DFT (PBEsol) gives TaNb2HfO8 (Pmmm, #47) (remark: doubtful: the cell and its end members may not have kept one structure) an energy relative to the composition-weighted average of Nb3HfO8 and Ta3HfO8 in their Pmmm forms of -1.972 meV per atom.